{"compound": "ZnTi2N", "space_group": "Cmcm", "method": "r2SCAN+DMFT at 600 K, paramagnetic", "mass enhancement by DMFT": 1.17, "electronic heat capacity coefficient γ by DMFT, per formula unit [mJ/(mol K²)]": 5.5, "instantaneous local moment by DMFT [μB]": 1.618, "lasting local moment by DMFT [μB]": 0.12, "paramagnet's gap by DMFT [eV]": 0.0}
{"compound": "ordered GaTe0.25Se0.75", "space_group": "P63mc", "method": "r2SCAN+rVV10", "calculated band gap [eV]": 1.02}